Simulation summary

| formula | symmetry | case | functional | remark | energy of formation [eV] |
|---|---|---|---|---|---|
| YAlSi | P31m | neutral Si vacancy (next to 3 Al and 6 Y), 27-atom cell, from the pure elements | r2SCAN-L | doubtful: it includes the strain energy of another functional's geometry | 1.98 |
| Ir6NbW | P-6m2 | neutral Ir vacancy (VIr) (site 2 of 2), 24-atom supercell, referenced to the pure elements | DFT (PBEsol) | - | 2.92 |
| Si7Ge3Sn4 | P1 | neutral Ge vacancy (next to 3 Si and 1 Sn), 28-atom cell, from the pure elements | DFT (PBEsol) | doubtful: a label or description may not fit the structure that was computed | 0.81 |
| In8Mg4Sr | C2/m | neutral In vacancy (VIn) (14-fold site), 26-atom supercell, referenced to the pure elements | DFT (r2SCAN) | - | 0.68 |
| GaMg3Sn4Sr2 | P-4m2 | neutral Sr antisite on the Mg site (SrMg) (5-fold site), 30-atom supercell, referenced to the pure elements | DFT-LDA | doubtful: it includes the strain energy of another functional's geometry | 0.18 |
| WMo2SnS8 | P-6m2 | neutral S vacancy (site 3 of 4), 48-atom cell, from the pure elements | r2SCAN+D3(BJ) | - | 3.71 |
| HfS6Zr2 | P-3m1 | neutral S vacancy (VS) (next to 3 Hf, 3 S and 1 Zr), 36-atom supercell, referenced to the pure elements | PET-OMAD-S+D3(BJ) (machine-learned potential) | - | 0.48 |
| MoIrSi | Pnma | neutral Mo-on-Ir antisite, 24-atom cell, from the pure elements | DFT-LDA | doubtful: it includes the strain energy of another functional's geometry | 1.36 |
| Y2Hf2N3 | C2/m | neutral Y vacancy, 35-atom cell, from the pure elements | DFT (PBEsol) | - | 4.21 |
| Mo2NbReS8 | Imm2 | neutral S vacancy (VS) (site 4 of 4), 24-atom supercell, referenced to the pure elements | vdW-DF-cx | doubtful: it includes the strain energy of another functional's geometry | 3.64 |
| GaPtRh2Sc4 | R-3m | neutral Ga vacancy (VGa), 32-atom supercell, referenced to the pure elements | DFT (r2SCAN) | - | 1.32 |
| CuHf4Ir3 | Pmm2 | neutral Ir vacancy (VIr) (site 1 of 3), 32-atom supercell, referenced to the pure elements | DFT (PBEsol) | - | 2.65 |